* SiC (P63mc), substitutional Cu on the Si site at the Si-core 30° Shockley partial in the basal plane, 4H polytype, Burgers vector 1/3⟨1-100⟩, line along ⟨11-20⟩, glide plane (0001), core structure: glide set, with its core atoms paired along the line, one defect per 12.3 Å of line: dielectric-dependent r²SCAN hybrid on r²SCAN geometries (remark: the same calculation in r2SCAN missed its lab check in Si) segregation energy from the bulk (charge state -1) to the dislocation core (charge state 0), Fermi level at mid-gap, sign chosen so that positive means attraction 2.26 eV
* amorphous indium-gallium oxide (1:2 In:Ga), O atom (bonded to 2 In and 2 Ga; 3.10 Å from the defect) at an O vacancy (charge +2; the missing O was bonded to 2 In and 1 Ga; nearest metals Ga at 2.1 Å, In at 2.4 Å, In at 2.7 Å, Ga at 3.0 Å and Ga at 3.4 Å): r²SCAN (remark: not checked against measurements; a learned potential made the glass; without the cell's charged background, about 0.2 eV higher per unit of positive charge; with the core hole its sign may differ) initial-state O 1s core-level binding energy shift relative to the O average in the defect-free film 0.44 eV, initial-state chemical shift of the O 1s XPS binding energy from the same atom's defect-free value -0.04 eV
* wurtzite AlN with Sc on 25% of the cation sites, (0001) film at -3% biaxial strain, one quasi-random Al36Sc12N48 cell, uniform polarization reversal through the layered hexagonal structure: r²SCAN ferroelectric polarization P_s along c, half of the total reversal 2P_s 134.2 μC/cm²
* atomic F adsorbed on chlorinated α-Al2O3(0001), with 5.1 terminal Cl and 5.1 bridging OH per nm², coverage 0.73 per nm²: r²SCAN+rVV10 (remark: distant slab atoms move, so it may depend on the cell's size; at best metastable, as a reacted form is lower in r2SCAN+rVV10) length of the shortest adsorbate-to-surface F-Al bond 1.73 angstrom, d_min(H···F) for O-H···F hydrogen bonds donated by the surface 1.63 angstrom
* slab model of the tetragonal HfO2 (001) surface (P42/nmc, free-standing, 6 cation layers), bare slab, Miller indices for a 3.6 × 3.6 × 5.2 Å cell: r²SCAN+rVV10 (remark: not checked against measurements) eff. coordination no., cation layer 1 from the surface, avg. of both faces 4.6, eff. coordination no., cation layer 2 from the surface, avg. of both faces 5.8, eff. coordination no., cation layer 3 from the surface, avg. of both faces 6.3
* clean Mo(110) surface, reaction MoCl5 → MoCl4* + Cl* at a full inhibitor layer of methanesulfonic acid (bound by MeSO3H → CH3SO3* + ½ H2; 5.9 per nm²), 1.54 nm² supercell, gas pressure 10 Pa: transition-state theory on rev-vdW-DF2//r²SCAN+rVV10 (remark: not checked against measurements; each molecule is taken to wait as the bound ion; the adsorbed precursor is ionized, so this holds only at about one per cell; the inhibitors move aside, over an unknown barrier; with estimated vibrations) log10 of the rate constant from the adsorbed state in s⁻¹ at 400 °C -10.6
* gaseous RhMeF2⁻, doublet, anion of: difluoro(methyl)rhodium: ωB97X-D3(BJ) rhodium–carbon distance 1.989 angstrom, rhodium–fluorine distance (centre to ligand) 1.962 angstrom, smallest C–Rh–F valence angle 93 deg, θ_max(C–Rh–F) 94 deg, F–Rh–F angle 173 deg
* gas-phase reaction Fe(CO)3 → Fe(CO)2 + CO: a collision-limit estimate on ωB97M(2)//PBE0-D3(BJ) (remark: not checked against measurements) upper limit of log10 k∞ (k∞ in s⁻¹) at 200 °C -3.3, upper limit of log10 k∞ (k∞ in s⁻¹) at 300 °C 0.3, upper limit of log10 k∞ (k∞ in s⁻¹) at 400 °C 2.8
* polar orthorhombic (Pca21) Hf0.5Zr0.5O2 with Gd on 6.25% of the cation sites and compensating vacancies on 1.56% of the O sites, stress-free, one quasi-random Hf15Zr15Gd2O63 cell, uniform polarization reversal with the polar and spacer layers swapping roles: HSE06 on r²SCAN+rVV10 geometries (remark: not checked against measurements) activation barrier for ferroelectric switching 46.2 meV per formula unit
* C in place of N at the 180° domain wall on (10-10) in wurtzite AlN, the zigzag inversion boundary IDB*, charge -1, one defect per 185 Å² of wall: LDA on r²SCAN+rVV10 geometries (remark: not checked against measurements; uncorrected for its images' field, which can attract the wall) energy of attraction between the defect and the domain wall (negative if they repel) 0.028 eV, absolute domain-to-domain energy difference of the defect 0.000 eV
* amorphous InGaZnO4 (cooled at 270 K/ps), In atom (bonded to 5 O; to 6 O without the defect; 3.03 Å from the defect) at an O vacancy holding one H (charge +1; as H on metal; the missing O was bonded to 2 In and 2 Zn; nearest metals Zn at 1.7 Å, Zn at 2.0 Å, In at 2.1 Å, In at 3.0 Å and In at 3.5 Å): r²SCAN (remark: such values missed their lab check, which had only other elements; a learned potential made the glass; the sign means little, as η is near 1) ¹¹⁵In quadrupolar coupling constant C_Q 297 MHz, quadrupole asymmetry parameter η 0.93
* bare TiN(100), reaction Mo(cht)(CO)3 → C10H7MoO3* + H* (by C-H scission, on the surface's metal atoms; Mo(cht)(CO)3 = tricarbonyl(cycloheptatriene)molybdenum) at a full inhibitor layer of butylphosphonic acid (bound by BuPO3H2 → PC4H10O3* + ½ H2; 5.6 per nm²), 1.78 nm² cell, gas at 10 Pa: transition-state theory on optB88-vdW//r²SCAN+rVV10 (remark: not checked against measurements; a surface atom is drawn up, over an unknown barrier; from a constrained structure, not a true saddle; its electronic state is in doubt; with estimated vibrations) log10 of the rate constant from the adsorbed state in s⁻¹ at 250 °C -83.1
* PtLi2Sb (F-43m), after r2SCAN structural relaxation: r²SCAN + Boltzmann transport with a constant mean free path (remark: this method missed its lab check) ordinary low-field Hall coefficient R_H at 295 K (negative for electrons) 2.54 ×10⁻¹⁰ m³/C
* non-crystalline In–Ga–Zn oxide with [In]:[Ga]:[Zn] = 5:1:3, Zn atom (bonded to 4 O; 2.57 Å from the defect) at interstitial H (charge -1; as a hydroxyl; nearest metals Zn at 2.5 Å, Zn at 2.6 Å, Zn at 2.6 Å, In at 2.9 Å and In at 2.9 Å): HSE06 on r²SCAN geometries (remark: such values missed their lab check; a learned potential made the glass; metals trap two of the electrons, and in HSE06 such forms are almost never as stable as charge +1; includes a lasting rearrangement of the glass) ⁶⁷Zn quadrupole coupling constant (C_Q) -19.6 MHz
* clean Rh(111) surface, F atom (bonded to 2 Rh of the surface) of reacted ClF3 (split into Cl (on Rh) and 3 × F (on Rh)), adsorbate coverage of 1.01 per nm²: r²SCAN ΔSCF on r²SCAN+rVV10 geometries (remark: not checked against measurements; other products may be lower) F 1s core-electron binding energy (CEBE) shift, with the work function of the surface without adsorbate added, vs. the mean CEBE of the inequivalent F atoms attached to Cl in an isolated ClF3 molecule -5.58 eV, initial-state part of the F 1s shift (relative to F bonded to Cl in gaseous ClF3, the mean over its unlike such atoms, after adding the adsorbate-free surface's work function) -1.94 eV, final-state (screening) part of the F 1s shift (relative to F bonded to Cl in gaseous ClF3, the mean over its unlike such atoms, after adding the adsorbate-free surface's work function) -3.64 eV
* ZnO (P63mc), B4 structure, fully relaxed (pure) shear in the (10-10)[-12-10] system: RPBE (remark: the same calculation in r2SCAN missed its lab check) ideal shear strength τ_max (first peak of true stress vs. strain) 7.46 GPa
* Ru (P63/mmc), step edge parallel to [0001] between (10-10) terraces, single-height step modelled by the stepped (3-1-20) surface without reconstruction, terraces 6.7 Å across ending in two closely spaced planes, edge termination ranked second in stability by PBEsol, whose most undercoordinated atom is 5-coordinate Ru: PBEsol (remark: the same calculation in r2SCAN+rVV10 missed its lab check) ledge formation energy per edge repeat unit 1198 meV, step energy per unit length 282.9 meV/Å
* gas-phase dissociation nHexNH2⁺ → CH3CH2CH2CH2CH2 + CH2NH2⁺, parent molecule: hexylamine: ωB97M-V//ωB97X-D3(BJ) (remark: not checked against measurements) reaction energy for dissociation at 0 K 1.16 eV
* wurtzite GaN with Y on 8.33% of the cation sites, (0001) film at -1% biaxial strain, one quasi-random Ga44Y4N48 cell: r²SCAN+rVV10 (remark: not checked against measurements) lattice parameter a 3.199 angstrom, c-axis length 5.245 angstrom
* interstitial O in amorphous Ga-Zn oxide (Ga:Zn = 5:1), at a site where it rests at charge 0 as a peroxide ion, with O bonded to Ga at 1.94 Å, Ga at 2.03 Å, and O bonded to Ga at 1.91 Å, Ga at 2.08 Å, Fermi level at the conduction band minimum, against ½O2: r²SCAN (remark: a learned potential made the glass; not checked against measurements, and a related check on crystals missed; one site in one model) formation energy in charge state 0 1.04 eV, formation energy in charge state -2 -2.12 eV
* hydroxylated α-cristobalite SiO2(101) (4.9 OH/nm², single silanols), etch step (*O)Si(CH3)3 + HF(g) + NH3(g) → *OH + NH3(g) + SiF(CH3)3(g) (HF breaking the last Si-O back bond, with NH3 as the proton's relay), 1.63 nm² slab model: r²SCAN+rVV10 (remark: other bonds change too) bond length d_O–H in the product for the bond formed in the reaction 0.96 angstrom
* reaction GaH3(CO)(g) + e⁻ → GaH3⁻(g) + CO(g): ωB97M-V//ωB97X-D3(BJ) (remark: not checked against measurements) reaction threshold energy from thermochemistry at 0 K 0.02 eV
* gas-phase reaction RhCp(CO)(SMe2) → RhCp(SMe2) + CO: a collision-limit estimate on CCSD(T)//PBE0-D3(BJ) (remark: not checked against measurements; a ground state's spin is unsure) upper limit of log10 k∞ (k∞ in s⁻¹) at 200 °C -6.9, upper limit of log10 k∞ (k∞ in s⁻¹) at 300 °C -2.3, upper limit of log10 k∞ (k∞ in s⁻¹) at 400 °C 0.9
* gaseous Ge(OH)(hfac), name: (hexafluoroacetylacetonato)(hydroxo)germanium: binary-encounter-Bethe (BEB) theory on Hartree-Fock orbitals with an ωB97M-V threshold (remark: not checked against measurements) Maxwellian electron-impact ionization rate coefficient at T_e = 2 eV 2.1e-16 m³/s, Maxwellian electron-impact ionization rate coefficient at T_e = 3 eV 1.8e-15 m³/s, Maxwellian electron-impact ionization rate coefficient at T_e = 5 eV 1.4e-14 m³/s, Maxwellian electron-impact ionization rate coefficient at T_e = 10 eV 8.9e-14 m³/s